First-principles data

1. MoNi2 (space group No. 227): HSE06 hybrid DFT (remark: doubtful: a missing or small moment may come from starting with too little spin, or none) G_VRH 148.8 GPa, Hill Young's modulus E_H 376.4 GPa, elastic constant C11 441.7 GPa, elastic constant C12 178.6 GPa, elastic constant C44 161.6 GPa
2. Al4Nb (space group No. 166): MACE-MPA-0 (machine-learned potential) G_VRH 26.30 GPa, Hill Young's modulus E_H 72.79 GPa, elastic constant C11 132.5 GPa, elastic constant C12 107.3 GPa, elastic constant C13 69.87 GPa, elastic constant C33 183.1 GPa
3. Al5N3O3 (space group No. 25): SevenNet-0 (machine-learned potential) G_VRH 57.54 GPa, Hill Young's modulus E_H 149.8 GPa, ν (Hill average) 0.301, longitudinal sound velocity v_l (polycrystalline) 8.344 km/s, speed of sound (shear waves, polycrystal) 4.450 km/s, Debye temperature from elastic constants 652.2 K
4. CoCu2Ni (space group No. 123): MACE-MPA-0 (machine-learned potential) G_VRH 69.07 GPa, Hill Young's modulus E_H 180.8 GPa, elastic constant C11 209.1 GPa, elastic constant C12 143.8 GPa, elastic constant C13 129.2 GPa, elastic constant C33 198.1 GPa
5. In7P2Sb5 (space group R3m): PET-MAD-S 1.6+D3(BJ) (machine-learned potential) G_VRH 21.74 GPa, Hill Young's modulus E_H 56.81 GPa, elastic constant C11 81.45 GPa, elastic constant C12 33.18 GPa, elastic constant C13 29.90 GPa, elastic constant C33 92.77 GPa
6. CdHgSe3Zn (space group No. 8): DFT (PBEsol) G_VRH 17.57 GPa, Hill Young's modulus E_H 47.59 GPa, maximum phonon frequency at Γ (simulation cell) 215.7 cm^-1, ΔE_mix vs. P3m1 Hg2ZnSe3 and P3m1 Cd2ZnSe3 1.867 meV atom⁻¹, ν (Hill average) 0.354, longitudinal sound velocity v_l (polycrystalline) 3.472 km/s
7. CdHg5S4Te2 (space group No. 156): SevenNet-0 (machine-learned potential) G_VRH 9.64 GPa, Hill Young's modulus E_H 26.81 GPa, elastic constant C11 51.60 GPa, elastic constant C12 34.74 GPa, elastic constant C13 31.58 GPa, elastic constant C33 66.75 GPa
8. RuRh2Ag (space group P4/mmm): MACE-MPA-0 (machine-learned potential) G_VRH 86.40 GPa, Hill Young's modulus E_H 224.2 GPa, elastic constant C11 369.3 GPa, elastic constant C12 77.66 GPa, elastic constant C13 133.1 GPa, elastic constant C33 245.5 GPa
9. ordered Cd0.4Mg0.4Zn0.2Se (space group No. 160): PET-MAD-S 1.6 (machine-learned potential) G_VRH 18.53 GPa, Hill Young's modulus E_H 49.44 GPa, elastic constant C11 77.20 GPa, elastic constant C12 36.47 GPa, elastic constant C13 32.32 GPa, elastic constant C33 90.75 GPa
10. H4LaLu (space group No. 129), superlattice with a 2 + 2 repeat: PET-OMat-S (machine-learned potential) G_VRH 40.71 GPa, Hill Young's modulus E_H 102.8 GPa, ν (Hill average) 0.262, longitudinal sound velocity v_l (polycrystalline) 4.257 km/s, speed of sound (shear waves, polycrystal) 2.416 km/s, Debye temperature from elastic constants 343.6 K
11. BaCuGa2Zn (space group No. 119): PET-MAD-S 1.6 (machine-learned potential) G_VRH 24.84 GPa, Hill Young's modulus E_H 64.26 GPa, elastic constant C11 112.2 GPa, elastic constant C12 14.12 GPa, elastic constant C13 41.92 GPa, elastic constant C33 57.15 GPa
12. ScZnAlO4 (space group R3m): rigid-ion Morse (force field) G_VRH 72.03 GPa, Hill Young's modulus E_H 193.1 GPa, elastic constant C11 295.1 GPa, elastic constant C12 162.0 GPa, elastic constant C13 151.2 GPa, elastic constant C33 292.1 GPa
13. Pt5Tl (space group No. 65): PET-OMAD-S (machine-learned potential) G_VRH 45.43 GPa, Hill Young's modulus E_H 127.5 GPa, ν (Hill average) 0.404, longitudinal sound velocity v_l (polycrystalline) 3.704 km/s, speed of sound (shear waves, polycrystal) 1.489 km/s, Debye temperature from elastic constants 199.5 K
14. Mg2BeHgZn2TeS5 (space group P1): PET-OMAD-S (machine-learned potential) G_VRH 25.19 GPa, Hill Young's modulus E_H 66.59 GPa, maximum phonon frequency at Γ (simulation cell) 510.4 cm^-1, ΔE_mix vs. C2 Mg2BeHgZn2Te6 and C2 Mg2BeHgZn2S6 9.679 meV atom⁻¹, ν (Hill average) 0.322, longitudinal sound velocity v_l (polycrystalline) 4.692 km/s
15. CaSbSc (space group No. 129): PET-OMat-S (machine-learned potential) G_VRH 28.31 GPa, Hill Young's modulus E_H 70.13 GPa, elastic constant C11 77.07 GPa, elastic constant C12 25.47 GPa, elastic constant C13 28.46 GPa, elastic constant C33 84.28 GPa
16. ordered In0.5Ga0.25Al0.25Sb (space group No. 115): PET-OMat-S+D3(BJ) (machine-learned potential) G_VRH 21.23 GPa, Hill Young's modulus E_H 55.03 GPa, elastic constant C11 78.43 GPa, elastic constant C12 20.93 GPa, elastic constant C13 36.10 GPa, elastic constant C33 62.08 GPa